First-principles data

GGA-PBEsol predicts that Al at a Si site of the [001] Σ5 (310) symmetric tilt grain boundary in C1 (CaF2-type) CoSi₂ (one solute atom per 0.89 nm²) (remark: not checked against measurements) has an energy change on moving the solute from a substitutional site in bulk CoSi₂ to the most stable segregation site of -0.57 eV.